Computed values

Q: What does r2SCAN+rVV10 give for the reaction NH3(g) → NH2* + H* (dissociative adsorption) at neighbouring atoms of two dimers in one row (bare Si and bare Si) on clean Si(001)-2×1 (2.36 nm² cell)?
A: The change in activation energy on including ZPE, with the adsorbed state as the initial state is -0.20 eV, the difference in zero-point energy between the transition state and the separated reactants is -0.04 eV and the ZPE shift of the initial-state adsorption energy (before reaction) is 0.15 eV.

Task: estimate the r2SCAN+rVV10 result for the etch step (*O)3SiF + H(g) → (*O)2SiHF + *O• (H• breaking the Si-O back bond, from the Si side) on SiO₂(101) (α-cristobalite, 4.9 F/nm²) (lateral cell size: 1.63 nm²) (remark: the saddle may be that of another motion).
Answer: ΔE_ZPE, adsorbed reactant to TS 0.13 eV and zero-point correction to the barrier measured from the separated reactants 0.16 eV

Task: estimate the r2SCAN+rVV10 result for the reaction SiCl4(g) + H* → SiCl3* + HCl(g) (exchange with a surface group; the two bonds swap partners) at a surface Ge atom on H-passivated Ge(111) (1.25 nm² simulation cell).
Answer: change in activation energy on including ZPE, with the adsorbed state as the initial state -0.08 eV, difference in zero-point energy between the transition state and the separated reactants -0.07 eV, ZPE shift of the initial-state adsorption energy (before reaction) 0.01 eV and change in the reaction energy on including ZPE, for separated reactants going to separated products -0.04 eV

Task: estimate the r2SCAN+rVV10 result for the etch step (*N)2SiF2 + CH2F2(g) → (*N)SiF3 + *N(CH2F) (CH2F2 breaking the Si-N back bond; once the site has reacted with 1 HF; the site also has a dative bond to *NH2) on β-phase Si₃N₄(0001) with mixed surface termination, 6.0 NH₂ plus 6.0 NH per nm² (in-plane supercell area: 1.50 nm2).
Answer: ZPE(TS) − ZPE(adsorbed state) -0.05 eV, ΔZPE‡ (separated reactants → TS) -0.02 eV, zero-point energy change upon adsorption prior to reaction 0.03 eV and zero-point energy correction to the reaction energy, from separated reactants to product 0.08 eV

Task: estimate the r2SCAN+rVV10 result for the reaction I* + H* → HI(g) (recombinative desorption) at two bonded surface atoms (Ge-I and Ge-H) on Si(110) surface with its remaining dangling bonds terminated by H (1.25 nm² simulation cell).
Answer: ZPE correction to E_a -0.08 eV and change in zero-point energy on reaction to the separated products -0.09 eV

Task: estimate the r2SCAN+rVV10 result for the etch step Br2(g) → Br (on 1 Al) + Br (on 1 O) (Br2 breaking its Br-Br bond) on adsorbate-free (0001) surface of alpha-phase Al₂O₃ (lateral cell size: 1.37 nm²).
Answer: ΔE_ZPE, adsorbed reactant to TS 0.00 eV, zero-point correction to the barrier measured from the separated reactants 0.01 eV, zero-point energy term in the adsorption energy of the pre-reaction complex 0.01 eV and ZPE correction to the reaction energy (separated reactants → product) 0.02 eV

Task: estimate the r2SCAN+rVV10 result for the reaction N2H4(g) → N2H3* + H* (dissociative adsorption; N2H3 goes to the Ga rest atom and H to the Ga adatom) at an adatom and the nearest rest atom (bare Ga and bare Ga) on bare GaN(0001)-2×2 surface with Ga adatoms (1.05 nm² simulation cell).
Answer: change in activation energy on including ZPE, with the adsorbed state as the initial state -0.22 eV, difference in zero-point energy between the transition state and the separated reactants -0.14 eV, ZPE shift of the initial-state adsorption energy (before reaction) 0.09 eV and zero-point energy correction to the reaction energy from the separated reactants to the product -0.10 eV